DFT results

## SiO₂(101) (α-cristobalite, 4.9 Si-H/nm²), reaction Si-H* + Ru(PhEt)(Et-chd) → Si-Ru(Et-chd)(PhEt·H)* (Ru(PhEt)(Et-chd) = (1-ethyl-1,4-cyclohexadiene)(ethylbenzene)ruthenium), 1.63 nm² surface unit cell, gas-phase pressure of 10 Pa
transition-state theory on ωB97M-V//r2SCAN+rVV10 results
remark: r2SCAN+rVV10 missed its lab check on sticking probabilities; a lower path may exist; with estimated vibrations
log10 of the rate constant of the reaction from the adsorbed state in s⁻¹ (250 °C): -1.5

## amorphous Al2O3 with 7.2 OH per nm², trimethylindium adsorbed on a full inhibitor layer of (dimethylamino)trimethylsilane (bound by SiMe3(NMe2) + H* → SiC3H9* + C2H7N; 2.7 per nm²), 1.11 nm² cell, gas at 10 Pa
transition-state theory on rev-vdW-DF2//r2SCAN+rVV10 results
remark: not checked against measurements; one patch of a glass that a learned potential made; the slab has a lower form; with estimated vibrations
log10 of the equilibrium fractional coverage by the intact molecule, ignoring reactions (250 °C): -7.4

## clean Ru(0001) surface, reaction [C4H9S]* + Al(iBu)3 → iBu* + [C4H9S]Al(iBu)2 (Al(iBu)3 = triisobutylaluminium) at a full inhibitor layer of butanethiol (bound by BuSH → C4H9S* + ½ H2; 5.7 per nm²), 1.57 nm² surface unit cell, gas-phase pressure of 10 Pa
transition-state theory on r2SCAN+rVV10 results
remark: not checked against measurements; a surface atom is drawn up, over an unknown barrier; an inhibitor lifts off the surface, over an unknown barrier; from a constrained structure, not a true saddle; with estimated vibrations
log10 of the prefactor of the reaction from the adsorbed state in s⁻¹ (250 °C): 13.0
log10 of the rate constant of the reaction from the adsorbed state in s⁻¹ (250 °C): -37.0

## bare Cu(100), reaction Ru(EtCp)2 → C14H17Ru* + H* (by C-H scission; Ru(EtCp)2 = bis(ethylcyclopentadienyl)ruthenium) at a full inhibitor layer of aniline (bound by aniline → C6H6N* + ½ H2; 3.9 per nm²), less one molecule per cell,, 1.01 nm² cell, gas at 10 Pa
transition-state theory on rev-vdW-DF2//r2SCAN+rVV10 results
remark: not checked against measurements; crowded by its periodic images; the inhibitors move aside, over an unknown barrier; with estimated vibrations
Arrhenius activation energy of the reaction from the adsorbed state (250 °C): 1.32 eV
log10 of the rate constant of the reaction from the adsorbed state in s⁻¹ (250 °C): 0.9

## bare NiAl(110) surface, reaction [C4H9S]* + Hf(NMe2)4 → NMe2* + [C4H9S]Hf(NMe2)3 (Hf(NMe2)4 = tetrakis(dimethylamido)hafnium) at a full inhibitor layer of butanethiol (bound by BuSH → C4H9S* + ½ H2; 6.5 per nm²), less one molecule per cell,, 0.92 nm² surface unit cell, gas-phase pressure of 10 Pa
transition-state theory on r2SCAN+rVV10 results
remark: not checked against measurements; a lower path may exist; a surface atom is drawn up, over an unknown barrier; an inhibitor lifts off the surface, over an unknown barrier; from a constrained structure, not a true saddle; the reference layer relaxed to a lower form; with estimated vibrations
Arrhenius activation energy of the reaction from the adsorbed state (250 °C): 3.58 eV
log10 of the prefactor of the reaction from the adsorbed state in s⁻¹ (250 °C): 8.5
log10 of the rate constant of the reaction from the adsorbed state in s⁻¹ (250 °C): -25.9
log10 of the reaction probability per collision (250 °C): -37.9

## amorphous Si3N4 with 4.3 F and 4.3 NH per nm², reaction N-H* + Mo(PhEt)2 → N-Mo(PhEt)(PhEt·H)* (Mo(PhEt)2 = bis(ethylbenzene)molybdenum), 1.16 nm² cell
r2SCAN+rVV10 results
remark: this method missed its lab check on barriers; a lower path may exist; a structure isn't fully relaxed; its edge-sharing tetrahedra may be unusually reactive; one patch of a glass that a learned potential made; the slab has a lower form
transition-state energy (relative to the separated reactants): 1.15 eV

## bare TiC(100) surface, reaction Hf(NEtMe)4 → Hf(NEtMe)3* + NEtMe* (Hf(NEtMe)4 = tetrakis(ethylmethylamido)hafnium), 1.21 nm² surface unit cell, gas-phase pressure of 10 Pa
transition-state theory on rev-vdW-DF2//r2SCAN+rVV10 results
remark: this method missed its lab check on sticking probabilities; a higher saddle may lie on the way; crowded by its periodic images
Arrhenius activation energy of the reaction from the adsorbed state (250 °C): 0.91 eV
log10 of the rate constant of the reaction from the adsorbed state in s⁻¹ (250 °C): 5.2
log10 of the reverse rate constant in s⁻¹ (250 °C): 4.9
log10 of the forward rate per site in s⁻¹, ignoring the reverse reaction (250 °C): 3.6

## amorphous HfO₂ with 6.7 OH/nm², reaction O-H* + HfCpCl3 → O-HfCl3* + CpH (HfCpCl3 = trichloro(cyclopentadienyl)hafnium) at a full inhibitor layer of butanethiol (bound by BuSH + OH* → C4H9S* + H2O; 3.3 per nm²), 1.19 nm² surface unit cell, gas-phase pressure of 10 Pa
transition-state theory on optB88-vdW//r2SCAN+rVV10 results
remark: not checked against measurements; an unconfirmed saddle; one patch of a glass that a learned potential made; with estimated vibrations
log10 of the rate constant of the reaction from the adsorbed state in s⁻¹ (250 °C): -6.7